Task: estimate the PET-OMat-S (machine-learned potential) result for Al<sub>3</sub>NiRh [P3m1].
Answer: bulk elastic modulus 137 GPa

Q: What does MACE-MPA-0 (machine-learned potential) give for Co<sub>5</sub>Al<sub>7</sub> [Amm2]?
A: The bulk elastic modulus is 135 GPa.

Q: What does r2SCAN meta-GGA give for FeTi<sub>2</sub>Si<sub>2</sub> [Immm]?
A: The bulk elastic modulus is 182 GPa.

Q: What does r²SCAN+D3(BJ) give for C<sub>12</sub>H<sub>8</sub>N<sub>2</sub>O<sub>4</sub> [P-1]?
A: The bulk elastic modulus is 28 GPa.

Q: What does r2SCAN meta-GGA give for Ta<sub>3</sub>Co<sub>4</sub>Ge<sub>4</sub> [Immm]?
A: The bulk elastic modulus is 220 GPa.

Task: estimate the MACE-MPA-0 (machine-learned potential) result for Sc<sub>5</sub>SeTe<sub>4</sub> [R-3m].
Answer: bulk elastic modulus 61 GPa

Task: estimate the DFT (PBEsol) result for Pd<sub>8</sub>Cu [I4/mmm].
Answer: bulk elastic modulus 201 GPa

Task: estimate the PET-OMat-S (machine-learned potential) result for ZrPtSi<sub>3</sub> [P2/m].
Answer: bulk elastic modulus 144 GPa

Task: estimate the PET-OMAD-S (machine-learned potential) result for Mg<sub>3</sub>Cd<sub>3</sub>S<sub>4</sub>Se<sub>2</sub> [P3m1].
Answer: bulk elastic modulus 54 GPa

Q: What does HSE06 hybrid DFT give for Sc4Pt3In [R-3m]?
A: The bulk elastic modulus is 124 GPa.

Task: estimate the DFT (PBEsol) result for Zr<sub>3</sub>Ta<sub>3</sub>In<sub>2</sub> [I4mm].
Answer: bulk elastic modulus 129 GPa

Task: estimate the PET-OMat-S (machine-learned potential) result for CoPSe [P2<sub>1</sub>/c].
Answer: bulk elastic modulus 134 GPa

Q: What does PET-OMAD-S (machine-learned potential) give for Au<sub>4</sub>Ag<sub>2</sub>Bi<sub>3</sub> [C2/m]?
A: The bulk elastic modulus is 89 GPa.

Q: What does SevenNet-l3i5 (machine-learned potential) give for Ba2Cu2PSbF2 [P4mm]?
A: The bulk elastic modulus is 58 GPa.

Task: estimate the PET-MAD-S 1.6 (machine-learned potential) result for K<sub>2</sub>SrZn<sub>2</sub>S<sub>4</sub> [C2/m].
Answer: bulk elastic modulus 24 GPa

Task: estimate the DFT (PBEsol) result for Y<sub>4</sub>P<sub>3</sub>Bi [Pm-3m].
Answer: bulk elastic modulus 82 GPa